Computed values

Calculations on MgIrGa4 [Pmma] with r2SCAN yield a states at Fermi level with spin-orbit coupling of 0.17 per eV per atom.

With r2SCAN, we obtain for AgZnF5 [P-1] a bulk over shear modulus of 1.29, a longitudinal sound speed of 3.28 km/s, a transverse sound speed of 2.03 km/s, a mean sound speed of 2.23 km/s, a Debye temperature of 279 K and a minimum lattice thermal conductivity of 0.72 W/(m K).

Calculations on the Ta-V-W compound TaV4W3 [Pmmm] with r2SCAN yield a mean interband ε2 from 800 to 2500 nm of 25.

Calculations on the Ba-Pd-Al compound Ba2PdAl7 [P-4m2] with r2SCAN yield an interband ε2 (3 eV) of 15 and an interband ε2 (5 eV) of 5.0.

With r2SCAN, we obtain for the Y-Pd-Ga compound Y2PdGa6 [Fm-3m] a unscreened plasma energy of free electrons of 4.28 eV, a lowest plasmon of 14.31 eV, a sunlight absorbed by an opaque piece of 41 %, a daylight through a 10 nm film of 16 % and a mean interband ε2 from 800 to 2500 nm of 31.

Calculations on the Ca-Ir-Zn-Ga compound CaIrZnGa [Amm2] with r2SCAN yield an absorption of a small sphere in water (400 to 700 nm) of 18 μm²/μm³ and an absorption of a small sphere in water (700 to 1350 nm) of 5.4 μm²/μm³.

With r2SCAN, we obtain for 193Ir Mössbauer spectroscopy of strontium iridium oxide Sr2IrO3 [Immm] an isomer shift against Ir metal (Ir) of -0.46 mm/s.

Calculations on the silver chromium hafnium sulfide AgCrHfS4 [P2/m] with HSE06 yield a theoretical band gap of 1.7 eV.

With r2SCAN, we obtain for the Y-Rh-Pd compound Y2RhPd [P4/mmm] a reflectance (450 nm) of 40 %, a reflectance (550 nm) of 41 %, a reflectance (633 nm) of 55 % and a reflectance (650 nm) of 58 %.

Calculations on Cu2MnAsO6 [P1] with r2SCAN+U yield an energy above hull of 99 meV/atom and a density of 5.80 g/cm³.

With r2SCAN + spin-orbit coupling, we obtain for HfGeSe3 [Pnma] a valence spin splitting of 0.00 meV, a valence spin splitting coefficient α of 0.00 eV Å, a conduction spin splitting of 0.00 meV and a conduction spin splitting coefficient α of 0.00 eV Å.

With r2SCAN+rVV10, we obtain for MnSbS3 [Pnma] a field gradient Vzz (Mn) of -0.94 ×10²¹ V/m², a field gradient's asymmetry (Mn) of 0.32, a quadrupole coupling size (Mn) of 7.52 MHz, a highest NQR line (Mn) of 2.21 MHz, a field gradient Vzz (Sb) of -20.8 ×10²¹ V/m² and a field gradient's asymmetry (Sb) of 0.22.